First-principles data

[transition-state theory on optB88-vdW//r2SCAN+rVV10 (no better than guessing on published processes)] bare Cu(111) as against amorphous TiO2 with 4.1 × 10¹⁴ OH/cm², initial uptake of bis(cyclopentadienyl)dimethylhafnium with no inhibitor, under 10 Pa of precursor (remark: r2SCAN+rVV10 missed its lab check on sticking probabilities; first steps on ideal surfaces, not a film's selectivity; one patch of a glass that a learned potential made; the limits are for a further step that takes 1 s or no time; this approach missed its lab check on selectivity; uptake on Cu(111) may be too high): lower limit of log_10[R_uptake(Cu(111))/R_uptake(TiO2)] at 150 °C = -11.8, lower limit of log_10[R_uptake(Cu(111))/R_uptake(TiO2)] at 250 °C = -10.9, lower limit of log_10[R_uptake(Cu(111))/R_uptake(TiO2)] at 350 °C = -10.1, upper end of the range of log10(rate on Cu(111) / rate on TiO2) for uptake at 150 °C = -6.1, upper end of the range of log10(rate on Cu(111) / rate on TiO2) for uptake at 250 °C = -6.1, upper end of the range of log10(rate on Cu(111) / rate on TiO2) for uptake at 350 °C = -6.0